DFT results

At the r2SCAN level, Ca7Sn3O2 in Cmmm, orthorhombic shows a bare conduction-electron plasma energy Ep of 1.90 eV, a lowest unscreened intraband plasma energy over electric-field directions of 1.26 eV, a lowest plasmon energy of 8.64 eV, a percentage of solar radiation absorbed by an opaque slab of 62 %, a visible light transmission (VLT) through a 10 nm film of 38 % and a width of the energy range where the principal components of Re ε differ in sign of 0.00 eV.

According to r2SCAN, Al5S8 in F-43m, cubic has a bare conduction-electron plasma energy Ep of 1.46 eV, a percentage of solar radiation absorbed by an opaque slab of 82 %, a visible light transmission (VLT) through a 10 nm film of 95 % and an average interband contribution to Im(ε) in the 800–2500 nm range of 5.2.

According to r2SCAN, Y2AuAl2 in C2/m, monoclinic has a bare conduction-electron plasma energy Ep of 2.75 eV, a lowest unscreened intraband plasma energy over electric-field directions of 2.06 eV, a lowest plasmon energy of 13.26 eV, a LSPR quality factor −ε′/ε″ (λ = 633 nm) of 0.17, a percentage of solar radiation absorbed by an opaque slab of 45 % and a visible light transmission (VLT) through a 10 nm film of 35 %.

At the r2SCAN level, V3GaC in Cmcm shows a bare conduction-electron plasma energy Ep of 2.74 eV, a lowest unscreened intraband plasma energy over electric-field directions of 2.18 eV, a percentage of solar radiation absorbed by an opaque slab of 43 %, a visible light transmission (VLT) through a 10 nm film of 22 % and an average interband contribution to Im(ε) in the 800–2500 nm range of 42.

At the r2SCAN level, La2YRhAl3Si2 in Amm2 shows a bare conduction-electron plasma energy Ep of 2.69 eV, a lowest unscreened intraband plasma energy over electric-field directions of 2.31 eV, a lowest plasmon energy of 14.21 eV, a percentage of solar radiation absorbed by an opaque slab of 49 %, a visible light transmission (VLT) through a 10 nm film of 20 % and a width of the energy range where the principal components of Re ε differ in sign of 0.00 eV.

According to r2SCAN, La2Ir4GeP3 in P-4m2 has a bare conduction-electron plasma energy Ep of 3.54 eV, a lowest unscreened intraband plasma energy over electric-field directions of 2.37 eV, a lowest plasmon energy of 18.16 eV, a percentage of solar radiation absorbed by an opaque slab of 50 %, a visible light transmission (VLT) through a 10 nm film of 32 % and a width of the energy range where the principal components of Re ε differ in sign of 0.00 eV.

At the r2SCAN level, Pd2PtAgB in P4/mmm, tetragonal shows a bare conduction-electron plasma energy Ep of 2.72 eV, a lowest unscreened intraband plasma energy over electric-field directions of 2.37 eV, a lowest plasmon energy of 13.66 eV, a LSPR quality factor −ε′/ε″ (λ = 633 nm) of 0.35, a percentage of solar radiation absorbed by an opaque slab of 38 % and a visible light transmission (VLT) through a 10 nm film of 20 %.

According to r2SCAN, Hf2NbRu3 in P4/mmm has a bare conduction-electron plasma energy Ep of 3.82 eV, a lowest unscreened intraband plasma energy over electric-field directions of 2.70 eV, a lowest plasmon energy of 15.36 eV, a percentage of solar radiation absorbed by an opaque slab of 44 %, a visible light transmission (VLT) through a 10 nm film of 18 % and a width of the energy range where the principal components of Re ε differ in sign of 0.00 eV.

At the r2SCAN level, TiWRh6 in P-6m2, hexagonal shows a bare conduction-electron plasma energy Ep of 5.03 eV, a lowest unscreened intraband plasma energy over electric-field directions of 4.96 eV, a lowest plasmon energy of 10.29 eV, a percentage of solar radiation absorbed by an opaque slab of 36 %, a visible light transmission (VLT) through a 10 nm film of 7 % and a width of the energy range where the principal components of Re ε differ in sign of 0.00 eV.

According to r2SCAN, BaPdGa4 in Pmma, orthorhombic has a bare conduction-electron plasma energy Ep of 4.45 eV, a lowest unscreened intraband plasma energy over electric-field directions of 3.91 eV, a lowest plasmon energy of 12.12 eV, a LSPR quality factor −ε′/ε″ (λ = 633 nm) of 0.08, a percentage of solar radiation absorbed by an opaque slab of 39 % and a visible light transmission (VLT) through a 10 nm film of 19 %.

At the r2SCAN level, Ba2SrPd2 in P4/mbm, tetragonal shows a bare conduction-electron plasma energy Ep of 1.55 eV, a lowest unscreened intraband plasma energy over electric-field directions of 1.45 eV, a lowest plasmon energy of 6.43 eV, a percentage of solar radiation absorbed by an opaque slab of 51 %, a visible light transmission (VLT) through a 10 nm film of 31 % and a width of the energy range where the principal components of Re ε differ in sign of 0.00 eV.

According to r2SCAN, LaSc3Au2 in Pmc2_1, orthorhombic has a bare conduction-electron plasma energy Ep of 2.11 eV, a lowest unscreened intraband plasma energy over electric-field directions of 1.50 eV, a lowest plasmon energy of 11.88 eV, a LSPR quality factor −ε′/ε″ (λ = 633 nm) of 0.20, a percentage of solar radiation absorbed by an opaque slab of 44 % and a visible light transmission (VLT) through a 10 nm film of 30 %.